Calculated properties

We ran ωB97M-V/C-PCM//B3LYP-D4 with no outer waters on aqueous complex formation ([Ba(H$_2$O)$_9$]^2+ + HPO$_4$^2- = [Ba(HPO$_4$)(H$_2$O)$_7$] + 2 H$_2$O) (ligand, in any protonation state: phosphate) (remark: the same calculation in ωB97M-V/SMD missed its lab check) and found that its binding constant expressed as log10 K at 25 °C is 13.6.
When the complexation reaction [Au(C$_3$H$_3$O$_4$)(OH)(H$_2$O)$_2$]⁺ + C$_3$H$_2$O$_4$²⁻ → [Au(C$_3$H$_2$O$_4$)$_2$]⁻ + 3 H$_2$O in water (ligand, in any protonation state: malonate) is calculated with ωB97M-V/C-PCM//B3LYP-D4 with no outer waters (remark: the same calculation in ωB97M-V/SMD missed its lab check), the binding constant expressed as log10 K at 25 °C is 38.9.
When the binding of I⁻ to [Pt(H$_2$O)$_4$]²⁺ in aqueous solution to form [PtI(H$_2$O)$_3$]⁺ and H$_2$O is calculated with r2SCAN-D4/SMD//B3LYP-D4 with no outer waters (remark: the same calculation in ωB97M-V/SMD missed its lab check; the method's mean absolute error on like measurements is 10.1 log units), the binding constant expressed as log10 K at 25 °C is 16.2.
We ran PBE0-D3(BJ)/SMD//B3LYP-D4 with 12 explicit outer waters on the aqueous equilibrium [Mo(H2O)6]³⁺ + C6H5O7³⁻ ⇌ [Mo(C6H5O7)(H2O)3] + 3 H2O (ligand, in any protonation state: citrate) (remark: the same calculation in ωB97M-V/SMD missed its lab check; the method's mean absolute error on like measurements is 3.3 log units) and found that its binding constant expressed as log10 K at 25 °C is 21.5.